Calculations on the reaction N-SiHCl2* + H → N-SiCl2* + H2 (hydrogen abstraction by a radical; following N-H* + SiHCl3 → N-SiHCl2* + HCl; the grafted Si is bonded to one NH of the surface) on β-Si3N4(0001) functionalized with 6.0 NH2 and 6.0 NH per square nanometer (1.50 nm² supercell) with r²SCAN+rVV10 yield a change in outward dipole moment per cell from the pre-reaction to the post-reaction surface (any gaseous product removed) of -0.05 e Å.
With DFT-r2SCAN, we obtain for Cu substituting for Ni at the NiAl(110)/Ta-terminated WC-type TaN(0001) coincidence interface (A = 1.51 nm² per solute, coincidence lattice of 13:20 surface meshes, azimuthal rotation 16.1°, TaN strained by 1.5% and -0.6%) (remark: not checked against measurements; an idealized interface, with no sites tried inside the TaN; the host has moments that may be an artifact; the conductor would break within itself first) an E_seg,FS (substitutional site in bulk NiAl, solute on the NiAl fracture surface, negative if favourable) of -0.38 eV.
With HSE06-D3//r²SCAN+rVV10, we obtain for SiHCl3 adsorbed on the clean GaAs(110) surface (coverage 0.74 per nm², reacted: split into SiHCl2 (on As) and Cl (on Ga), 1 Si-Cl bond opened) (remark: the same calculation in r2SCAN+rVV10 missed its lab check; other products may be lower) a reactive adsorption energy from the gas (negative if exothermic) of -1.44 eV.
With DFT-r2SCAN, we obtain for a Ga atom (bonded to 5 O; 3.48 Å from the defect) at interstitial H (charge -1; as H on metal; nearest metals Ga at 1.6 Å, In at 2.1 Å, Ga at 3.0 Å, Ga at 3.0 Å and Ga at 3.3 Å) in amorphous In-Ga oxide (In:Ga = 1:5) (remark: such values missed their lab check; a learned potential made the glass; usually not the lowest form at this charge) a nuclear quadrupole coupling constant C_Q of ⁷¹Ga of -15.4 MHz and an EFG tensor asymmetry of 0.44.